DFT results

r2SCAN predicts that Li4Mn3O8 (F222) has an enthalpy of formation of -2.14 eV per atom.